DFT results

Calculations on a Ga atom (bonded to 4 O; 3.55 Å from the defect) at an O vacancy holding one H (charge -1; as H on metal; the missing O was bonded to 1 In and 2 Ga; nearest metals Ga at 1.3 Å, Ga at 1.8 Å, In at 2.4 Å, Ga at 3.1 Å and Ga at 3.6 Å) in indium gallium oxide (amorphous, 1 In per 5 Ga) with HSE06 on r2SCAN geometries (remark: such values missed their lab check; a learned potential made the glass; the structure isn't a minimum in HSE06; it may ionize in a larger cell; metals trap two of the electrons, and in HSE06 such forms are almost never as stable as charge +1) yield a quadrupole coupling C_Q of ⁷¹Ga of 21.7 MHz.

With LAK on r2SCAN geometries, we obtain for a Ga atom (bonded to 5 O; to 4 O without the defect; 3.71 Å from the defect) at interstitial H (charge -1; as a hydroxyl; nearest metals Zn at 2.4 Å, Ga at 2.5 Å, Ga at 2.6 Å, Zn at 2.7 Å and Ga at 3.0 Å) in gallium zinc oxide (amorphous, 1 Ga per 1 Zn) (remark: such values missed their lab check; a learned potential made the glass; metals trap two of the electrons; includes a lasting rearrangement of the glass) a quadrupole coupling C_Q of ⁷¹Ga of 12.8 MHz.

Calculations on a Ga atom (bonded to 5 O; 3.70 Å from the defect) at interstitial H (charge -1; as H on metal; nearest metals In at 1.8 Å, Zn at 1.9 Å, Ga at 2.7 Å, Zn at 2.8 Å and In at 3.6 Å) in amorphous In-Ga-Zn-O (In:Ga:Zn = 2:1:2) with LAK on r2SCAN geometries (remark: such values missed their lab check; a learned potential made the glass; usually not the lowest form at this charge; includes a lasting rearrangement of the glass; the sign means little, as η is near 1) yield a quadrupole coupling C_Q of ⁷¹Ga of 15.9 MHz.

With r2SCAN, we obtain for a Ga atom (bonded to 5 O; to 4 O without the defect; 3.62 Å from the defect) at interstitial H (charge -1; as H on metal; nearest metals Zn at 1.8 Å, In at 2.0 Å, Zn at 2.0 Å, Ga at 3.1 Å and Zn at 3.6 Å) in amorphous In-Ga-Zn-O (In:Ga:Zn = 1:3:2) (remark: such values missed their lab check; a learned potential made the glass; usually not the lowest form at this charge; includes a lasting rearrangement of the glass) a quadrupole coupling C_Q of ⁷¹Ga of 19.4 MHz and a field-gradient asymmetry η of 0.52.